DFT results

Within LDA, CsSnIBr2 perovskite (P4/mmm) (-1% uniaxial strain parallel to [110]) is found to have an elastic strain energy of 0.268 meV atom⁻¹ and an applied uniaxial stress (σ > 0 for tension) of -0.228 GPa.

Zr2Ti2CoPt (C2/m) (+2% isotropic strain within the (100) plane) was studied in PET-OMat-S (machine-learned potential), where its elastic strain energy equals 8.382 meV atom⁻¹ and its average in-plane normal stress (+ tensile, − compressive) equals 3.839 GPa.

Within PBE+D3(BJ), WMoS4 (P-6m2) (+2.4% uniaxial strain along [11-20]) is found to have an elastic strain energy of 6.489 meV atom⁻¹ and an applied uniaxial stress (σ > 0 for tension) of 4.990 GPa.

Within MACE-MPA-0+D3(BJ) (machine-learned potential), MoCr2Si6 (C222) (+0.5% biaxial strain in the (010) plane) is found to have an elastic strain energy of 1.047 meV atom⁻¹ and an average in-plane normal stress (+ tensile, − compressive) of 2.710 GPa.

wurtzite BeTe (P63mc) (-0.75% uniaxial strain parallel to [11-20]) was studied in SCAN, where its elastic strain energy equals 0.444 meV atom⁻¹ and its applied uniaxial stress (σ > 0 for tension) equals -0.852 GPa.

Within PW91, Li2SbNbO6 (R-3) (+1% uniaxial strain parallel to [11-20]) (remark: doubtful: it includes the strain energy of another functional's geometry) is found to have an elastic strain energy of -0.751 meV atom⁻¹.

Within RPBE, ZrSiS (P4/nmm) (+1.6% biaxial strain in the (110) plane) is found to have an elastic strain energy of 6.987 meV atom⁻¹ and an average in-plane normal stress (+ tensile, − compressive) of 3.815 GPa.

w-BN (P63mc) (-1.5% isotropic strain within the (0001) plane) was studied in non-SCC DFTB (tight binding), where its elastic strain energy equals 7.078 meV atom⁻¹ and its average in-plane normal stress (+ tensile, − compressive) equals -12.42 GPa.

Within SevenNet-l3i5+D3(BJ) (machine-learned potential), WMoSe4 (P-6m2) (+1.2% shear strain between [1-100] and [11-20]) is found to have an elastic strain energy of 0.352 meV atom⁻¹ and a shear stress of 0.478 GPa.

HfCoNiSi2 (I-4m2) (+0.5% uniaxial strain parallel to [110]) was studied in PET-OMat-S (machine-learned potential), where its elastic strain energy equals 0.256 meV atom⁻¹ and its applied uniaxial stress (σ > 0 for tension) equals 1.141 GPa.

Cs2TlBiBr6 (Fm-3m) (-2.4% isotropic strain within the (001) plane) was studied in PET-OMAD-S+D3(BJ) (machine-learned potential), where its elastic strain energy equals 8.272 meV atom⁻¹ and its average in-plane normal stress (+ tensile, − compressive) equals -1.530 GPa.

chalcopyrite CuInSe2 (-0.75% isotropic strain within the (001) plane) was studied in PET-OMat-S+D3(BJ) (machine-learned potential), where its elastic strain energy equals 0.444 meV atom⁻¹ and its average in-plane normal stress (+ tensile, − compressive) equals -0.398 GPa.

Within GFN1-xTB (tight binding), MgZnGa4O8 (F-43m) (+1.2% biaxial strain in the (110) plane) is found to have an elastic strain energy of 1.740 meV atom⁻¹ and an average in-plane normal stress (+ tensile, − compressive) of 2.006 GPa.

Within PBE+D3(BJ), Bi2Sb2SeTe5 (R3m) (-1.5% isotropic strain within the (0001) plane) is found to have an elastic strain energy of 3.239 meV atom⁻¹ and an average in-plane normal stress (+ tensile, − compressive) of -1.106 GPa.

TiTaC2 (Pmmn) (+2.4% uniaxial strain parallel to [100]) was studied in MACE-MPA-0 (machine-learned potential), where its elastic strain energy equals 9.247 meV atom⁻¹ and its applied uniaxial stress (σ > 0 for tension) equals 11.46 GPa.

Within GFN1-xTB (tight binding), ordered Ga0.75Al0.25N (Pm) (-0.75% isotropic strain within the (001) plane) is found to have an elastic strain energy of 0.895 meV atom⁻¹ and an average in-plane normal stress (+ tensile, − compressive) of -1.526 GPa.

L12 AgPt3 (-4.5% strain along [001], no Poisson relaxation) was studied in EAM (force field), where its elastic strain energy equals 34.04 meV atom⁻¹ and its applied uniaxial stress (σ > 0 for tension) equals -16.61 GPa.

GeSi3 (Imm2) (+1.5% biaxial strain in the (010) plane, other dimensions held) was studied in LDA, where its elastic strain energy equals 6.334 meV atom⁻¹ and its average in-plane normal stress (+ tensile, − compressive) equals 3.272 GPa.

Within PET-MAD-S 1.6 (machine-learned potential), alumotantite (AlTaO4) (-0.5% isotropic strain within the (010) plane) is found to have an elastic strain energy of 0.732 meV atom⁻¹ and an average in-plane normal stress (+ tensile, − compressive) of -2.318 GPa.

Within PBE+D3(BJ), SbGaSe2Te (C2/m) (+1% biaxial strain in the (100) plane) (remark: doubtful) is found to have an elastic strain energy of 1.127 meV atom⁻¹.

Within PET-OMat-S (machine-learned potential), CdMnSe2 (Cm) (-1.6% isotropic strain within the (010) plane) is found to have an elastic strain energy of 2.641 meV atom⁻¹ and an average in-plane normal stress (+ tensile, − compressive) of -0.941 GPa.

BaFe2S4 (P6322) (+2% strain along [11-20], no Poisson relaxation) was studied in PET-OMat-S (machine-learned potential), where its elastic strain energy equals 1.160 meV atom⁻¹ and its applied uniaxial stress (σ > 0 for tension) equals 0.774 GPa.

Within PBEsol, In5Ga3P3Sb5 (Pm) ((100) in-plane biaxial strain of +2.4%, no out-of-plane cell relaxation) is found to have an elastic strain energy of 11.37 meV atom⁻¹ and an average in-plane normal stress (+ tensile, − compressive) of 2.580 GPa.

Si6CGe5 (P3m1) (-1.5% biaxial strain in the (0001) plane) was studied in PET-MAD-S 1.6 (machine-learned potential), where its elastic strain energy equals 5.641 meV atom⁻¹ and its average in-plane normal stress (+ tensile, − compressive) equals -3.147 GPa.

Within MACE-MPA-0 (machine-learned potential), ordered Ba0.5Ca0.5F2 (P4/mmm) (+1% isotropic strain within the (001) plane) is found to have an elastic strain energy of 1.239 meV atom⁻¹ and an average in-plane normal stress (+ tensile, − compressive) of 1.133 GPa.

Within LDA, TlInGeCl3I3 (R3m) (-3% isotropic strain within the (0001) plane) is found to have an elastic strain energy of 7.795 meV atom⁻¹ and an average in-plane normal stress (+ tensile, − compressive) of -1.492 GPa.

Within rigid-ion Morse (force field), MgZn3O4 (P3m1) (-1% biaxial strain in the (0001) plane) is found to have an elastic strain energy of 1.325 meV atom⁻¹ and an average in-plane normal stress (+ tensile, − compressive) of -1.843 GPa.

Within PBEsol, Sn3GeSi8 (Cm) (-1% uniaxial strain parallel to [010]) is found to have an elastic strain energy of 0.845 meV atom⁻¹ and an applied uniaxial stress (σ > 0 for tension) of -1.199 GPa.

Ti3Fe5 (Im-3m) (-3% isotropic strain within the (001) plane) was studied in SevenNet-0 (machine-learned potential), where its elastic strain energy equals 15.02 meV atom⁻¹ and its average in-plane normal stress (+ tensile, − compressive) equals -5.926 GPa.

Mn5Fe5B4Si2 (Cm) (-1% isotropic strain within the (001) plane) was studied in PET-OMat-S (machine-learned potential), where its elastic strain energy equals 2.391 meV atom⁻¹ and its average in-plane normal stress (+ tensile, − compressive) equals -3.872 GPa.

rutile GeO2 (+2% isotropic strain within the (001) plane) was studied in rigid-ion Morse (force field), where its elastic strain energy equals 10.82 meV atom⁻¹ and its average in-plane normal stress (+ tensile, − compressive) equals 8.756 GPa.

A two-dimensional crystal of MoSeTe (uniaxial strain of -1.2% in the sheet plane, transverse to the shortest primitive vector) was studied in Stillinger-Weber (force field), where its elastic strain energy equals 1.398 meV atom⁻¹ and its uniaxial stress as force per unit width (positive for tension) equals -1.093 N/m.